Calculated properties

polar orthorhombic (Pca21) Hf0.25Zr0.75O2 with Mg on 3.12% of the cation sites and compensating vacancies on 1.56% of the O sites, stress-free, one quasi-random Zr24Hf7MgO63 cell, uniform polarization reversal with the polar and spacer layers swapping roles | r2SCAN+rVV10 | mean anion displacement between the two polarization states, relative to the cations: 0.548 Å | anion effective charge Z_eff averaged over its displacement: -1.96 e
oxygen in place of carbon close to where SiO2 meets the polar surfaces of the 4H polytype of SiC, 0.5 Å deep in 4H-SiC from interface 1, SiO2 on the (0001) Si face, 4-fold Si-coordinated site | HSE06 (remark: one site in one model; its depth differs with its charge; this method missed its lab check) | defect level (+2/+1) above EV of 4H-SiC: 1.50 eV | EC − ε(+2/+1) of 4H-SiC: 1.64 eV | Fermi level above the amorphous SiO2 VBM at which charge states +2 and +1 have equal formation energy: 3.67 eV | EC − Et (+2/+1, a-SiO2): 3.80 eV | defect level (+1/0) above EV of 4H-SiC: 1.97 eV | EC − ε(+1/0) of 4H-SiC: 1.17 eV
β-Si3N4(0001) surface terminated with 6.0 NH2 and 6.0 NH per nm², band of the symmetric N-H stretch of NH2 bonded to Hf (the higher in wavenumber of 2 such; one mode per cell) at the reacting site after the step N-H* + N-Hf(NH2)3* → (N)2Hf(NH2)2* + NH3 (earlier: HfCl4 binds at N-H and loses Cl as HCl, then NH3 replaces the grafted group's Cl with NH2, releasing HCl (three times)), computational cell 1.5 nm² in area | r2SCAN+rVV10 (remark: such values missed their lab check in r2SCAN+rVV10; the product may have lower forms) | harmonic vibrational frequency: 3499 cm^-1 | anharmonicity-corrected wavenumber (Morse model): 3340 cm^-1 | harmonic frequency of the deuterated isotopologue (D replacing H): 2531 cm^-1
amorphous In-Zn-O with In:Zn = 5:1, O atom (bonded to 3 In; 3.15 Å from the defect) at an O vacancy (charge +2; the missing O was bonded to 3 In; nearest metals In at 2.3 Å, In at 2.5 Å, In at 3.2 Å, In at 3.6 Å and In at 3.7 Å) | r2SCAN (remark: such values missed their lab check; a learned potential made the glass; includes a lasting rearrangement of the glass) | ¹⁷O C_Q: 5.09 MHz | asymmetry parameter η of the electric field gradient tensor: 0.36
hydroxylated monoclinic ZrO2(-111), with 4.5 bridging OH per nm², those unreacted O-H bonds that were held in place (5 per cell) around the step O-H* + SiMe3(NMe2) → O-SiMe3* + HNMe2, 1.3 nm² cell | finite-field PBEsol (remark: not checked against measurements; the product may have lower forms; each bond is taken as a local mode) | combined infrared band strength of their stretches following the step, for polarisation normal to the surface: 23 km/mol
surface reaction COOH_ads → CO2_ads + H_ads on C54-type TiSi2(131) terminated by both Si and Ti atoms (axis convention a < b < c) | r2SCAN+rVV10//rev-vdW-DF2 (remark: the same calculation in rev-vdW-DF2 missed its lab check) | forward barrier Ea,fwd, referenced to the adsorbed reactant: 0.48 eV
hafnon (hafnium silicate), substitutional fluorine impurity at the oxygen site next to a substitutional titanium impurity at the hafnium site, charge 0, spin 1/2, about Cs symmetry, nucleus: Hf with 8 O at 2.11 to 2.27 Å, 3.57 Å from the atom with the most spin | PBEsol on HSE06 geometries | ∫(ρ↑ − ρ↓) dV over the atom's Voronoi cell: 0.004 electrons
short-circuited W(110)/HfO2(001)/W(110) capacitor with a polar Pca2_1 film, 8 cation planes thick, bcc W strained to fit the film, abrupt single-domain model, polarization counted from cubic fluorite, with 1/2 H added for each outermost cation at its top interface, polarized away from the top interface | TASK on r2SCAN+rVV10 geometries (remark: the same calculation in HSE06 missed its lab check) | n-type Schottky barrier with polarisation pointing away from the interface: 2.52 eV | EC − EF at the interface that the polarisation points towards: 2.85 eV | hole Schottky barrier height with polarization pointing away from the interface: 3.33 eV | hole Schottky barrier height with polarization pointing toward the interface: 3.00 eV
fluorine substituting for sulfur in a free-standing 2H Janus MoSSe single layer | r2SCAN+rVV10 (remark: such values missed their lab check) | (+1/0) level relative to the valence band maximum: 0.93 eV | (+1/0) level's depth below the conduction band minimum: 0.74 eV | (+1/0) charge transition level relative to the vacuum level: -4.95 eV | (0/-1) level relative to the valence band maximum: 1.88 eV | (0/-1) level's depth below the conduction band minimum: -0.21 eV | (0/-1) charge transition level relative to the vacuum level: -4.00 eV
diamond cubic Si (Fd-3m), Au on Si's site next to Se on Si's site, charge +1, spin 1, about C3v symmetry, nucleus: Si with 4 Si at 2.34 to 2.36 Å, 3.86 Å from the atom with the most spin, mean of 6 alike | PBEsol on HSE06 geometries (remark: the ground state is unsure) | ∫(ρ↑ − ρ↓) dV over the atom's Voronoi cell: 0.044 electrons
amorphous In-Zn-O with In:Zn = 2:1, O atom (neighbours In at 2.13 Å (which has 6 O), In at 2.13 Å (4 O), In at 2.17 Å (5 O), In at 2.39 Å (6 O); 2.36 Å from the defect) at an O vacancy (charge 0; the missing O was bonded to 3 In; nearest metals In at 1.6 Å, In at 2.0 Å, In at 2.1 Å, Zn at 3.6 Å and Zn at 3.6 Å), broadened by 1 eV, energy scale aligned to the experimental peak of ZnO | LAK with a full core hole on r2SCAN geometries (remark: not checked against measurements; a learned potential made the glass) | σ_peak (O K-edge absorption, 1st of 2 peaks): 0.87 Mb | σ_peak (O K-edge, 2nd of 2 peaks): 0.74 Mb
hexagonal La2O3 (P-3m1), Mn on La's site, charge -1, spin 5/2, about C3v symmetry, nucleus: La with 7 O at 2.33 to 2.79 Å, 3.42 Å from the atom with the most spin, mean of 3 alike | HSE06 | ∫(ρ↑ − ρ↓) dV over the atom's Voronoi cell: 0.001 electrons | f component of the site's PAW-sphere spin magnetisation: 0.001 electrons
monoclinic hafnium oxide (P21/c, No. 14), substitutional niobium impurity at the hafnium site next to the oxygen vacancy, charge 0, spin 1/2, on the O site with 4 Hf at a mean 2.20 Å, about C1 symmetry, nucleus: O with 1 Nb at 2.04 Å and 2 Hf at 2.05 to 2.11 Å, 2.04 Å from the atom with the most spin | HSE06 | ¹⁷O principal hyperfine coupling constant (smallest in magnitude): 6.15 MHz | intermediate-magnitude principal value of the ¹⁷O hyperfine tensor: 7.73 MHz | ¹⁷O A-tensor eigenvalue of largest magnitude: -8.87 MHz | core correction A1c to the ¹⁷O Fermi-contact hyperfine coupling: 2.69 MHz
AlIr (Pm-3m, No. 221), substitutional zinc impurity at the aluminum site | r2SCAN | q_Bader(Zn): 0.64 e | local magnetic moment on Zn: 0 μB | relaxation volume: -0.3 Å^3 | minimum Zn-Ir distance: 2.62 Å | minimum Zn-Al distance: 2.98 Å
trinickel silicide (Ni3Si) (Pm-3m, No. 221), Na_i diffusion | PBEsol on r2SCAN geometries (remark: not checked against measurements) | barrier to long-range 3D migration: 1.64 eV | highest saddle-point energy along the Na diffusion path relative to bulk Na: 7.91 eV
cyclo[C(CH3)CH(O)CHCCH](ads) on Ir(100) | RPBE//rev-vdW-DF2 (remark: the same calculation in rev-vdW-DF2 missed its lab check) | formation energy E_f with respect to gaseous CH4, H2O and H2: 7.93 eV
cubic boron arsenide (F-43m, No. 216), gold interstitial | HSE06 (remark: a lower state may be missing; a charge may not be stable; this method missed its lab check on levels) | zero-phonon transition energy for hole capture by the q = 0 defect: 1.38 eV
amorphous In-Ga-Zn-O (In:Ga:Zn = 2:3:1), O atom (bonded to 1 In, 1 Ga and 1 Zn; to 2 In, 1 Ga and 1 Zn without the defect; 3.28 Å from the defect) at an O vacancy (charge 0; the missing O was bonded to 2 In and 2 Ga; nearest metals Ga at 1.7 Å, In at 1.9 Å, Ga at 2.6 Å, In at 2.7 Å and Ga at 3.6 Å) | r2SCAN (remark: not checked against measurements; a learned potential made the glass; with the core hole its sign may differ) | initial-state O 1s core-level binding energy shift relative to the O average in the defect-free film: -0.62 eV | O 1s BE shift (initial state only, same atom, defective minus pristine): 0.04 eV
cubic diamond (carbon), tin substitutional next to the hydrogen interstitial, N↑ − N↓ equivalent to 1 μB at q = 0 and 0 μB at q = -1 | HISS (remark: the pair isn't bound at some charges; this method missed its lab check) | (0/-1) level relative to the valence band maximum: 4.29 eV | (0/-1) level's depth below the conduction band minimum: 1.73 eV
corundum (alumina), substitutional platinum impurity at the aluminum site, charge -2, spin 1/2, about C1 symmetry, nucleus: O with 3 Al at 1.81 to 1.84 Å and 1 Pt at 2.01 Å, 2.01 Å from the atom with the most spin | r2SCAN on HSE06 geometries (remark: this charge is never the stable one; in a test radical the isotropic part was over 25% off the all-electron value) | ¹⁷O Fermi contact term: -9.48 MHz | anisotropic ¹⁷O hyperfine coupling constant b (A∥ = a + 2b): -7.63 MHz
aqueous cleavage of the Zn-O bond of Zn(OH)(H2O)2-OIn(OH)2(H2O) (a cluster model of an oxide of In, Ga, Zn or Sn, such as IGZO or ITO) by HF with H3O⁺, reactants plus 3 explicit H2O, preformed etchant complex conc. 1 M, incoming group attaches to the metal first | ωB97M-V/SMD//B3LYP-D4 (remark: this method missed its lab check; includes the metal's uptake of water; the metal may hold too few waters; forms with a further bridge, which can be much lower, were left out) | electronic energy ΔE of the second TS (rupture of the Zn–O bond) measured from the separated reactants: -160.5 kJ/mol
platinum (Pt) (Fm-3m, No. 225), P_Pt at the (111) CTB | PBEsol on r2SCAN geometries (remark: not checked against measurements; a lower structure may be missing) | segregation energy at the site closest to the fault plane (negative = bound): -0.115 eV
amorphous Ga2O3 (a-Ga2O3), O atom (bonded to 3 Ga; 3.12 Å from the defect) at an O vacancy holding one H (charge +1; as H on metal; the missing O was bonded to 3 Ga; nearest metals Ga at 1.7 Å, Ga at 1.9 Å, Ga at 2.8 Å, Ga at 2.9 Å and Ga at 3.2 Å) | r2SCAN (remark: not checked against measurements; a learned potential made the glass; without the cell's charged background, about 0.2 eV higher per unit of positive charge; with the core hole its sign may differ) | initial-state O 1s core-level binding energy shift relative to the O average in the defect-free film: -0.96 eV | O 1s BE shift (initial state only, same atom, defective minus pristine): -0.01 eV
amorphous In-Zn-O with In:Zn = 1:1, Zn atom (bonded to 3 O and 1 H; to 4 O without the defect; 1.64 Å from the defect) at interstitial H (charge -1; as H on metal; nearest metals Zn at 1.6 Å, Zn at 1.6 Å, In at 2.9 Å, In at 2.9 Å and In at 3.2 Å) | HSE06 on r2SCAN geometries (remark: such values missed their lab check; a learned potential made the glass; usually not the lowest form at this charge; includes a lasting rearrangement of the glass; the sign means little, as η is near 1) | ⁶⁷Zn quadrupole coupling constant (C_Q): 13.1 MHz